DFT results

Compound & Space group & Case & Method & Remark & Result & experiment \\
\hline
monoclinic ZrO2 & P21/c & (001) surface, 10.4 Å film & PBEsol & - & surface energy σ 1.52 J/m² & ZrO2 (monoclinic, P21/c): mean surface energy 2.9 J/m² (surface enthalpy, hydrated surface, averaged over facets, calorimetry on nanoparticles) \\
Heusler TiCu$_{2}$Al & - & Cr-on-Cu substitution, 1 in 16 & SOGGA & - & near-Fermi-level density of states (DOS, window half-width ≈ 0.4 eV) 0.464 states/eV per atom & - \\
Zr$_{3}$CoPtNiAl$_{3}$ & P3 & neutral Al on the Zr site, 27-atom cell & r2SCAN & - & average displacement of first-nearest-neighbor atoms away from the defect site -0.067 Å; largest host-atom relaxation distance 0.203 Å & - \\
TaW7 & P-4m2 & neutral W vacancy (site 1 of 3), 32-atom cell, W-rich & PBEsol & - & defect formation enthalpy ΔH$_{f}$ 4.26 eV & - \\
Fe$_{2}$ZnAl & P4/mmm & neutral Zn on the Al site, 32-atom cell, from the pure elements & PET-OMat-S (machine-learned potential) & - & defect formation enthalpy ΔH$_{f}$ 0.56 eV & - \\
CrTi$_{2}$Te$_{4}$(1 1 0) & C2/m & 3.6 Å film & TASK & - & ionization potential (IP) 4.90 eV & - \\
ScTa$_{2}$Ru(0 1 0) & Immm & 6.7 Å film & LDA & - & computed energy gap 0.00 eV & - \\
stishovite (SiO$_{2}$) & P4$_{2}$/mnm & (1 0 0)-oriented surface, 8.4 Å film & revTPSS & - & ionization potential (IP) 8.65 eV & SiO2 (amorphous): ionisation energy 9.4 eV \\
Ba$_{3}$Ti$_{2}$PbO$_{9}$ & Amm2 & neutral Pb self-interstitial, 30-atom cell & HSE06 & doubtful & net spin magnetization integrated over the cell 0.500 Bohr magnetons; maximum spin magnetic moment on a single atom 0.078 Bohr magnetons & - \\
ordered YAs$_{0.5}$Sb$_{0.5}$ & - & slab model of the (11$\bar{2}$0) surface, about 8 Å thick (on the ordered crystal's own axes), with La for the outermost Y & PBEsol & - & computed energy gap 0.00 eV & - \\
Rb$_{3}$AuSn$_{4}$(0 0 1) & Pmmn & 13.1 Å film & HSE06 & - & ionization potential (IP) 3.11 eV & - \\
Au$_{4}$Cu$_{4}$Ge & I4/mmm & - & HSE06 & - & near-Fermi-level density of states (DOS, window half-width ≈ 0.2 eV) 0.237 states/eV per atom & - \\
Ga$_{2}$BP$_{3}$ & Cm & - & r2SCAN & - & lattice parameter a 6.295 Å; lattice constant b 10.91 Å; c 6.334 Å; theoretical density 3.932 g/cc; average distance from each atom to its closest neighbor 2.131 Å; interaxial angle β in the conventional cell 109.2 ° & - \\
B2 UAs(1 1 0) & - & 14.6 Å film & MS1 & - & computed energy gap 0.00 eV & bulk UAs (Fm-3m): band gap 0 eV (a metal, no gap) \\
Sc$_{5}$Sb$_{2}$As$_{2}$S & Imm2 & - & r2SCAN & - & formation enthalpy -1.47 eV atom⁻¹ & - \\
Au$_{2}$Ga$_{2}$Sn(0001) & P6$_{3}$/mmc & 6.4 Å film & HISS & doubtful: it includes the strain energy of another functional's geometry & surface energy σ 0.85 J/m² & - \\